HSE06 hybrid DFT run on AlNi2O4 (space group Fd-3m) finished: magnitude of the largest Ni magnetic moment within atomic spheres = 1.49 μ_B